## trigonal Nb3V8Al in P3m1, #156
r²SCAN results
N(E) within ~0.4 eV of EF: 1.098 states/eV per atom

## tetragonal Ta4FeCo (100) surface in I422, #97, 12.1 Å film
HISS results
vacuum work function: 3.36 eV

## tetragonal TiPt5P in P4/mmm, #123, S_P, 1 in 4
HSE results
N(E) within ~0.4 eV of EF: 0.437 states/eV per atom

## orthorhombic Hg2ZnS3 in Cmc21, #36
r2SCAN+D3(BJ) results
ΔEf: -0.52 eV/atom

## monoclinic As2Te5 in C2/m, #12
rVV10 results
a-axis lattice constant: 14.24 Å
b lattice parameter: 4.135 Å
length of lattice vector c: 9.604 Å

## hexagonal Au3Zn (11-20) surface in P-6m2, #187, 8.7 Å film
r2SCAN+SOC results
calculated Eg: 0.00 eV

## orthorhombic Bi3SbS6 (110) surface in Cmc21, #36, 8.5 Å film
N12 results
remark: doubtful: it includes the strain energy of another functional's geometry
surface energy: 0.09 J/m2

## monoclinic ordered Mg0.25Zn0.75WO4 in C2, #5
r²SCAN results
electron effective mass m*: 1.61 m0